{"formula": "Mg2BiSbN4", "sg": "I-4m2, no. 119", "xc": "SCAN", "density of states at the Fermi level [states/eV per atom]": 0.165}
{"formula": "Co4FePt3", "sg": "I4/mmm", "case": "+3% biaxial strain in the (001) plane, other dimensions held", "xc": "PBE", "density of states at the Fermi level [states/eV per atom]": 1.272, "largest on-site spin moment [μB]": 3.050, "mean in-plane stress σ_∥ (positive = tensile) [GPa]": 11.76}
{"formula": "PbAlSiH", "sg": "P3m1, no. 156", "case": "using the BaAlSiH cell parameters", "xc": "r2SCAN+rVV10", "density of states at the Fermi level [states/eV per atom]": 0.131}
{"formula": "L12 Pt3In", "case": "(111) biaxial strain, ε = -0.8%", "xc": "PBEsol", "density of states at the Fermi level [states/eV per atom]": 0.795, "average Fermi velocity [10⁵ m/s]": 3.890, "elastic strain energy [meV/atom]": 2.523, "mean in-plane stress σ_∥ (positive = tensile) [GPa]": -3.115}
{"formula": "AuHgPb8", "sg": "C222, no. 21", "xc": "AM05", "remark": "doubtful", "density of states at the Fermi level [states/eV per atom]": 0.368}
{"formula": "Au4PbSiP4", "sg": "Amm2, no. 38", "xc": "PBE", "density of states at the Fermi level [states/eV per atom]": 0.264}
{"formula": "TaSiC2", "sg": "P63mc, no. 186", "case": "P = 12 GPa", "xc": "PBEsol", "density of states at the Fermi level [states/eV per atom]": 0.357}
{"formula": "Pt", "sg": "Im-3m", "xc": "PBE", "density of states at the Fermi level [states/eV per atom]": 1.037, "average Fermi velocity [10⁵ m/s]": 6.579}
{"formula": "PtAsCu6", "sg": "Fm-3m, no. 225", "xc": "PBE", "density of states at the Fermi level [states/eV per atom]": 0.384, "G_H [GPa]": 42.99, "Young's modulus (Voigt–Reuss–Hill average) [GPa]": 117.3, "elastic stiffness coefficient c11 [GPa]": 179.8, "elastic stiffness coefficient c12 [GPa]": 126.0, "elastic stiffness coefficient c44 [GPa]": 58.86}
{"formula": "hexagonal NiTe", "xc": "PBEsol", "density of states at the Fermi level [states/eV per atom]": 0.558, "average Fermi velocity [10⁵ m/s]": 5.184}
{"formula": "NbS2", "case": "nanosheet, +3% in-plane biaxial strain", "xc": "PBEsol", "density of states at the Fermi level [states/eV per atom]": 1.020, "elastic strain energy [meV/atom]": 24.59, "average in-plane stress σ_2D (+ tensile, − compressive) [N/m]": 4.054}
{"formula": "TaMo", "sg": "Cmmm, no. 65", "xc": "PBEsol", "density of states at the Fermi level [states/eV per atom]": 0.705, "average Fermi velocity [10⁵ m/s]": 6.553}
{"formula": "CuPt-type Ga2AsSb", "xc": "r2SCAN", "density of states at the Fermi level [states/eV per atom]": 0.006}
{"formula": "ZrTa", "sg": "Cmmm", "xc": "r2SCAN+SOC", "density of states at the Fermi level [states/eV per atom]": 1.532, "average Fermi velocity [10⁵ m/s]": 4.218}
{"formula": "FeCoZnSi", "sg": "F-43m", "case": "at 9 GPa", "xc": "PBE", "density of states at the Fermi level [states/eV per atom]": 1.239, "average Fermi velocity [10⁵ m/s]": 2.175, "spin polarization around the Fermi energy [%]": -68.83, "largest on-site spin moment [μB]": 2.299}
{"formula": "BaSi", "sg": "Cmcm, no. 63", "xc": "PBEsol", "density of states at the Fermi level [states/eV per atom]": 0.377}
{"formula": "C15 HfV2", "xc": "optB88-vdW", "density of states at the Fermi level [states/eV per atom]": 2.248}
{"formula": "BaGeO2S", "sg": "P4/mmm, no. 123", "case": "P = 10 GPa", "xc": "LDA", "density of states at the Fermi level [states/eV per atom]": 0.145}
{"formula": "CoB", "sg": "Cmcm, no. 63", "xc": "LDA", "density of states at the Fermi level [states/eV per atom]": 0.316, "average Fermi velocity [10⁵ m/s]": 3.452}
{"formula": "La2NiZnS6", "sg": "R-3", "case": "+3% biaxial strain in the (0001) plane", "xc": "LDA", "density of states at the Fermi level [states/eV per atom]": 0.523}
{"formula": "CrMoCN", "sg": "P3m1, no. 156", "case": "(0001) biaxial strain, ε = +2%", "xc": "PBE+rVV10L", "density of states at the Fermi level [states/eV per atom]": 0.679, "average Fermi velocity [10⁵ m/s]": 2.262, "spin polarization around the Fermi energy [%]": 44.67, "largest on-site spin moment [μB]": 1.088}
{"formula": "NiZnSn2", "sg": "P-3m1, no. 164", "xc": "PBEsol", "density of states at the Fermi level [states/eV per atom]": 0.384, "average Fermi velocity [10⁵ m/s]": 8.957, "G_H [GPa]": 39.91, "Young's modulus (Voigt–Reuss–Hill average) [GPa]": 103.9, "elastic stiffness coefficient c11 [GPa]": 137.6, "elastic stiffness coefficient c12 [GPa]": 71.31}
{"formula": "Ni2AgSn", "sg": "Fm-3m, no. 225", "xc": "r2SCAN", "density of states at the Fermi level [states/eV per atom]": 0.529, "average Fermi velocity [10⁵ m/s]": 6.658}
{"formula": "TiSiTe2", "sg": "Pmm2, no. 25", "xc": "LDA", "density of states at the Fermi level [states/eV per atom]": 0.526}
{"formula": "CoAg", "sg": "Pm-3m, no. 221", "xc": "PBE", "density of states at the Fermi level [states/eV per atom]": 1.061, "average Fermi velocity [10⁵ m/s]": 3.152, "spin polarization around the Fermi energy [%]": -73.95, "largest on-site spin moment [μB]": 1.844, "total energy with respect to the Cmmm structure [meV/atom]": 64.51}
{"formula": "rocksalt TaC", "case": "uniaxially strained by -1.5% along [111]", "xc": "PBE", "density of states at the Fermi level [states/eV per atom]": 0.316, "average Fermi velocity [10⁵ m/s]": 9.585, "uniaxial stress (+ tensile, − compressive) [GPa]": -6.534}
{"formula": "TiSi2", "sg": "Fm-3m", "xc": "r2SCAN", "density of states at the Fermi level [states/eV per atom]": 1.295, "average Fermi velocity [10⁵ m/s]": 3.350}
{"formula": "Y6AlC2Pb", "sg": "P4/mmm, no. 123", "case": "(001)-plane biaxial strain: -3%, cell clamped out of plane", "xc": "LDA", "density of states at the Fermi level [states/eV per atom]": 0.302, "elastic strain energy [meV/atom]": 32.18, "mean in-plane stress σ_∥ (positive = tensile) [GPa]": -8.273}
{"formula": "CrCoSb4", "sg": "P2/m, no. 10", "xc": "PBE", "density of states at the Fermi level [states/eV per atom]": 0.418, "spin polarization around the Fermi energy [%]": -53.11, "largest on-site spin moment [μB]": 1.943}
{"formula": "SnAu", "sg": "P63/mmc, no. 194", "xc": "r2SCAN+SOC", "density of states at the Fermi level [states/eV per atom]": 0.389}
{"formula": "MnCoNi6", "sg": "P4/mmm, no. 123", "case": "(001) biaxial strain, ε = -1.6%", "xc": "AM05", "density of states at the Fermi level [states/eV per atom]": 1.192, "spin polarization around the Fermi energy [%]": -63.08, "largest on-site spin moment [μB]": 3.016}
{"formula": "C15 NaAu2", "case": "(001)-plane biaxial strain: -1.5%, cell clamped out of plane", "xc": "PBE", "density of states at the Fermi level [states/eV per atom]": 0.232, "elastic strain energy [meV/atom]": 4.882, "mean in-plane stress σ_∥ (positive = tensile) [GPa]": -2.625}